Calculated properties

Calculations on the reaction [CH3][N]1[SiH]2[N]([CH3])[C]12[CH3]* → cyclo[C(CH3)(NCH3)N(CH3)SiH]* on Ni/Si-terminated NiSi(010) (axes b < a < c) with rev-vdW-DF2 (remark: it probably has a faster way to split; further bonds break past the saddle) yield a TS Si···N distance (bond cleavage) of 2.37 Å, a ν‡ (magnitude of the imaginary frequency, fixed slab) of 155 cm^-1, a net Bader charge of the adsorbate at the transition state of -0.76 e and a change in forward activation energy on including zero-point energy of -0.02 eV.